{"compound": "orthorhombic B3N2P", "space_group": "C222, no. 21", "system": "P_B[0] (next to 3 N and 1 P), 24-atom host supercell, chemical potentials taken from the elemental phases", "method": "SCAN+rVV10", "remark": "doubtful: it includes the strain energy of another functional's geometry", "energy of formation [eV]": 3.8}
{"compound": "tetragonal Ga5P4Sb", "space_group": "I-4, no. 82", "system": "(100) slab, t_film = 13.2 Å", "method": "HSE12s+SOC", "E_vac − E_VBM [eV]": 5.0}
{"compound": "trigonal Co3Si2", "space_group": "P-3m1, no. 164", "system": "Sb_Si, substitution level 1/12", "method": "DFT (r2SCAN)", "remark": "doubtful", "substitution energy [eV]": 2.5}
{"compound": "monoclinic SnZrS4", "space_group": "Cm, no. 8", "system": "freestanding sheet, 2-layer slab", "method": "HSE06+D3", "CBM depth below vacuum [eV]": 6.1}
{"compound": "monoclinic In3P2As", "space_group": "Pm, no. 6", "system": "In_i[0], supercell size: 24 atoms", "method": "MS2", "calculated ε(lowest unoccupied) − ε(highest occupied) [eV]": 0.000}
{"compound": "stannite-type CdCu2GeTe4", "system": "Re_Cd, substitution level 1/4", "method": "DFT (r2SCAN)", "net spin magnetization integrated over the cell [μB]": 1.086}
{"compound": "ZrNb4TaGe4", "space_group": "P4/m", "method": "DFT-PBEsol", "remark": "doubtful: the average over energy may be far from the value at the Fermi level itself, and can even change the other way", "N(E) within ~0.4 eV of EF [states/eV per atom]": 0.528}
{"compound": "rhombohedral GaZn2PtSc4", "space_group": "R-3m, no. 166", "system": "Hf_Sc (8-fold site), substitution level 1/16", "method": "PET-OMat-S (machine-learned potential)", "substitution energy [eV]": 0.6}
{"compound": "Mg2MnO3", "space_group": "C2/m", "system": "Li substituting for Mg, 1 in 8", "method": "DFT-PBEsol", "remark": "doubtful", "calculated largest energy gap near the Fermi level [eV]": 0.437}
{"compound": "orthorhombic Pd2La2Si3Ge", "space_group": "Amm2, no. 38", "method": "PET-OMat-S (machine-learned potential)", "isotropic shear modulus μ (Hill approximation) [GPa]": 46.98, "VRH Young's modulus [GPa]": 121.4, "frequency of the highest optical mode at Γ in the computed cell [cm-1]": 316.6, "mixing energy relative to LaPdGe2 and LaPdSi2 in the Cmcm structure [meV atom⁻¹]": -10.32, "Poisson's ratio from the Hill-averaged bulk and shear moduli": 0.292, "longitudinal wave velocity of the polycrystalline aggregate [km/s]": 4.899}
{"compound": "monoclinic WNb4Ge3", "space_group": "C2/c, no. 15", "system": "V_W[0], supercell size: 32 atoms", "method": "r2SCAN+SOC", "N(E) within ~0.4 eV of EF [states/eV per atom]": 0.557}
{"compound": "monoclinic MoZr3C2N2", "space_group": "Cm, no. 8", "system": "(010) slab, t_film = 4.8 Å", "method": "SevenNet-l3i5 (machine-learned potential)", "surface energy σ [J/m^2]": 2.5}
{"compound": "orthorhombic Pd2Co7Fe3", "space_group": "Pmmm, no. 47", "system": "H_i[0], 36-atom host supercell, chemical potentials taken from the elemental phases", "method": "hybrid DFT (HSE06)", "remark": "doubtful: it includes the strain energy of another functional's geometry", "energy of formation [eV]": 0.1}
{"compound": "cubic ThFr2At6", "space_group": "Fm-3m, no. 225", "system": "Cl_At, substitution level 1/24", "method": "r2SCAN+rVV10", "remark": "doubtful: it includes the strain energy of another functional's geometry", "substitution energy [eV]": -1.2}
{"compound": "monoclinic Mo4W2Ta2Ti", "space_group": "C2/m, no. 12", "method": "EAM (force field)", "lowest zone-centre optic mode frequency (negative when imaginary) [cm-1]": 99.78}
{"compound": "tetragonal NbTl2CsTe4", "space_group": "I-42m, no. 121", "system": "(001) slab, t_film = 9.0 Å", "method": "hybrid DFT (HSE06)", "E_vac − E_VBM [eV]": 5.8}
{"compound": "Rh2Pd", "space_group": "I4/mmm", "method": "DFT (r2SCAN)", "cell volume per atom [Å³/atom]": 14}
{"compound": "tetragonal zircon BiVO4", "space_group": "I41/amd", "system": "(100) surface, 11.0 Å film", "method": "SG4", "E_vac − E_VBM [eV]": 7.3}
{"compound": "rhombohedral Sn4GeSi3", "space_group": "R3m, no. 160", "system": "In_Sn (site 1 of 4), substitution level 1/16", "method": "DFT (r2SCAN)", "N(E) within ~0.4 eV of EF [states/eV per atom]": 0.162}
{"compound": "orthorhombic Rh3MnSc2", "space_group": "Cmmm, no. 65", "system": "(010) slab, t_film = 13.1 Å", "method": "DFT (r2SCAN)", "remark": "doubtful: it includes the strain energy of another functional's geometry", "surface energy σ [J/m^2]": 1.9}
{"compound": "monoclinic In3Pd7", "space_group": "C2/m, no. 12", "system": "V_Pd[0] (site 2 of 4), 30-atom supercell, Pd-rich conditions", "method": "PET-MAD-S 1.6 (machine-learned potential)", "energy of formation [eV]": 1.2}
{"compound": "monoclinic BiY4AsTe2", "space_group": "P2/m, no. 10", "system": "V_Bi[0], 32-atom host supercell, chemical potentials taken from the elemental phases", "method": "vdW-DF-cx", "remark": "doubtful: it includes the strain energy of another functional's geometry", "energy of formation [eV]": 3.0}
{"compound": "PtIn2", "space_group": "I4/mcm", "system": "(101) surface, 4.2 Å film", "method": "DFT-PBEsol", "N(E) within ~0.2 eV of EF [states/eV per atom]": 0.655}
{"compound": "monoclinic Bi5SbS3Te6", "space_group": "Cm, no. 8", "system": "freestanding sheet, 1-layer slab", "method": "r2SCAN+D3(BJ)", "cleaving energy [J/m^2]": 0.3}